Calculated properties

| compound | symmetry | system | theory | remark | substitution energy [eV] |
|---|---|---|---|---|---|
| monoclinic Mg1 Mn1 Se1 Te1 | Pm | Bi_Mn, 1 in 8 | PET-OMat-S (machine-learned potential) | - | 0.58 |
| trigonal Hg1 S3 Zn2 | P3m1 | Se_S (site 5 of 6), 1 in 18 | r2SCAN meta-GGA | - | 0.22 |
| tetragonal Ge1 Si1 W1 | I4mm | Al_Si, 1 in 9 | PET-OMat-S (machine-learned potential) | - | -0.03 |
| triclinic lithium orthosilicate | P-1 | N_O (site 2 of 4), 1 in 16 | PBEsol+D3(BJ) | doubtful: it includes the strain energy of another functional's geometry | 5.38 |
| SiS2 | P21/c | B substituting for Si, 1 in 12 | PBEsol+D3(BJ) | doubtful: it includes the strain energy of another functional's geometry | 2.11 |
| monoclinic ordered Ge0.75Si0.25 | P2/m | P_Ge (next to 3 Ge and 1 Si), 1 in 24 | DFT (PBE) | - | 0.29 |
| Na2Li2Ba3SrH12 | P-4m2 | Mg substituting for Li, 1 in 4 | MACE-MPA-0 (machine-learned potential) | - | 0.37 |
| triclinic ordered Hf0.25Zr0.25Ti0.5N | P-1 | vanadium incorporated on the titanium sublattice, 1 in 8 | DFT-LDA | doubtful: it includes the strain energy of another functional's geometry | 1.68 |
| tetradymite-type Sb2SeTe2 | R-3m | Bi substituting for Te, 1 in 14 | PET-OMat-S (machine-learned potential) | doubtful: it includes the strain energy of another functional's geometry | 0.53 |
| luzonite AlGa3As4 | P-43m | Sn substituting for Ga, 1 in 12 | PET-OMAD-S (machine-learned potential) | - | 0.68 |
| orthorhombic ordered Sn0.75Ge0.25O2 | Immm | Bi_Sn (site 2 of 2), 1 in 6 | SevenNet-l3i5+D3(BJ) (machine-learned potential) | - | 2.69 |
| rhombohedral ordered ZnS0.2Te0.8 | R3m | Sb_Zn (site 2 of 5), 1 in 20 | BLYP+D3 | doubtful: it includes the strain energy of another functional's geometry | 1.93 |
| orthorhombic Si4 Ta1 Ti3 | Pmmm | Sb_Si (site 2 of 2), 1 in 16 | DFT (PBE) | doubtful: it includes the strain energy of another functional's geometry | 1.19 |
| zirconium carbosulfide MAX phase | - | N_C, 1 in 8 | DFT (PBE) | - | -1.10 |
| tetragonal Au4 Bi1 Pb1 | I-4m2 | In_Bi, under -0.8% of biaxial strain in the (001) plane, 1 in 4 | DFT (PBE) | - | -0.02 |
| rhombohedral Ga5 In1 N6 | R3 | P_N (site 2 of 4), 1 in 12 | SevenNet-l3i5+D3(BJ) (machine-learned potential) | - | 1.59 |
| rhombohedral Li2 Nb1 O6 Os1 | R-3 | Sb_Nb, 1 in 4 | SevenNet-0 (machine-learned potential) | - | 4.19 |
| triclinic ordered PbSe0.5Te0.5 | P-1 | P_Se, 1 in 8 | PET-OMat-S (machine-learned potential) | - | 1.56 |
| GeSi5 | P-1 | C substituting for Ge, 1 in 4 | RPBE | doubtful: it includes the strain energy of another functional's geometry | 1.74 |
| trigonal Ge3 Si1 Sn2 | P3m1 | Al_Sn (next to 3 Ge and 1 Sn), 1 in 12 | DFT (PBE) | - | -0.49 |
| rhombohedral ordered Mg0.5Cd0.25Zn0.25S | R3m | P_S (next to 1 Mg and 3 Zn), 1 in 16 | PET-OMat-S (machine-learned potential) | - | 2.22 |
| rhombohedral zinc metastannate | R32 | In_Sn, 1 in 8 | PET-OMat-S+D3(BJ) (machine-learned potential) | - | 1.40 |
| monoclinic ordered Sn0.2Si0.3Ge0.5 | Cm | In_Sn (site 2 of 2), 1 in 6 | r2SCAN meta-GGA | doubtful: it includes the strain energy of another functional's geometry | 0.14 |
| δ-AuSn | P6_3/mmc | Bi_Sn, 1 in 16 | r2SCAN meta-GGA | - | 0.31 |